r2SCAN gives LaAlSe$_2$ (space group Pm) a u$_{rms}$(La) along a at 298 K of 0.079 Å, a root mean square displacement (RMSD) of La along the crystallographic b axis at 298 K of 0.077 Å, a root mean square atomic displacement (La, ∥ c, 298 K) of 0.084 Å, a u$_{rms}$(Al) along a at 298 K of 0.123 Å, a root mean square displacement (RMSD) of Al along the crystallographic b axis at 298 K of 0.097 Å and a root mean square atomic displacement (Al, ∥ c, 298 K) of 0.093 Å.